First-principles data

Sc₄Co₇Ge₆ (space group Im3̄m), (110) surface plane, top layer a half-occupied layer of Co, then 2 Ge
functional: r2SCAN
E_vac − EF: 4.44 eV

half-Heusler ScAuSn, (100) surface plane, top layer a half-occupied layer of Au, then ScSn
functional: r2SCAN
E_vac − EF: 3.85 eV

ZrPd2Pt5 (space group I4/mmm), (101) surface, ending in half a plane of Pt over Pt and Pt
functional: r2SCAN
E_vac − EF: 5.25 eV

Li₂Sn₅ (space group P4/mbm), (100) surface plane, top layer Sn, then Sn and Li
functional: r2SCAN
E_vac − EF: 4.25 eV

Sc₃Rh₅B₂ (space group P4/mbm), (110) surface plane, top layer a half-occupied layer of Sc, then ScRh₂
functional: r2SCAN
E_vac − EF: 3.51 eV

Sc₃RhC₄ (space group Immm), (001) surface plane, top layer Sc, then 2 C
functional: r2SCAN
E_vac − EF: 1.95 eV

CoPd3 (space group P4/mmm), (100) surface, ending in half a plane of CoPd over 2 Pd
functional: r2SCAN
E_vac − EF: 4.60 eV

Ba₅V₅O₁₄ (space group P3̄m1), (011̄1) surface plane, top layer Ba, then O
functional: r2SCAN
E_vac − EF: 1.98 eV

SmRh3B (space group Pm-3m), (100) surface, ending in SmRh over Rh2B
functional: r2SCAN
E_vac − EF: 3.59 eV

CdRh₂O₄ (space group Fd3̄m), (110) surface plane, top layer a half-occupied layer of Rh, then O
functional: r2SCAN
E_vac − EF: 4.95 eV

marcasite-type RuTe₂, (110) surface plane, top layer Te, then Te and 2 Ru
functional: r2SCAN
E_vac − EF: 5.03 eV

K8Na3Tl13 (space group R-3m), (10-11) surface, ending in Na over 2 K
functional: r2SCAN
E_vac − EF: 2.07 eV

YNi4B (space group P6/mmm), (10-10) surface, ending in NiB over 4 Ni
functional: r2SCAN
E_vac − EF: 5.19 eV

CaPtSi (space group P2₁/c), (001) surface plane, top layer Si, then Ca
functional: r2SCAN
E_vac − EF: 3.78 eV

Ti₂VAl₃ (space group Cmmm), (110) surface plane, top layer a half-occupied layer of Al, then Ti, Al and Ti
functional: r2SCAN
E_vac − EF: 4.00 eV